Calculated properties

transition-state theory on ωB97M-V//r2SCAN+rVV10 with a CCSD(T) cluster correction gives the reaction O-Sn(NMe2)3* + H2O → O-Sn(NMe2)2(OH)* + HNMe2 (co-reactant's ligand exchange; following O-H* + Sn(NMe2)4 → O-Sn(NMe2)3* + HNMe2; the grafted Sn is bonded to one O of the surface) on α-cristobalite SiO2(101) with 4.9 Q3 silanols (single Si-OH) per nm² (surface cell area 1.63 nm²) (remark: r2SCAN+rVV10 missed its lab check on barriers; a barrierless path may exist; a lower path may exist; the products lie above the transition state) a log10 of the reaction rate per free site in s⁻¹ from the gas at 1 Torr and 200 °C of 4.5, a log10 of the reaction rate per free site in s⁻¹ from the gas at 1 Torr and 300 °C of 4.0, a log10 of the reaction rate per free site in s⁻¹ from the gas at 1 Torr and 400 °C of 3.6, a common logarithm of the rate constant in s⁻¹ for the adsorbed reactant to cross the barrier at 100 °C of 7.2, a common logarithm of the rate constant in s⁻¹ for the adsorbed reactant to cross the barrier at 200 °C of 8.2 and a common logarithm of the rate constant in s⁻¹ for the adsorbed reactant to cross the barrier at 300 °C of 8.8.

transition-state theory on rev-vdW-DF2//r2SCAN+rVV10 gives the reaction SiH2Cl2(g) → SiHCl2* + H* (dissociative adsorption) at two neighbouring rebonded atoms at a step's foot (bare Si and bare Si) on clean silicon (001) 2×1 surface with SB steps of the rebonded type (surface cell area 4.73 nm²) (remark: r2SCAN+rVV10 missed its lab check on barriers; the steps were kept buckled, though a level form with spins is lower in some methods) a log10 of the reaction rate per free site in s⁻¹ from the gas at 1 Torr and 400 °C of 3.8, a log10 of the reaction rate per free site in s⁻¹ from the gas at 1 Torr and 600 °C of 3.3, a log10 of the reaction rate per free site in s⁻¹ from the gas at 1 Torr and 800 °C of 3.0, a log10 of the reaction rate per free site in s⁻¹ from the gas at 1 Torr and 1000 °C of 2.9, a common logarithm of the rate constant in s⁻¹ for the adsorbed reactant to cross the barrier at 400 °C of 10.5 and a common logarithm of the rate constant in s⁻¹ for the adsorbed reactant to cross the barrier at 600 °C of 10.9.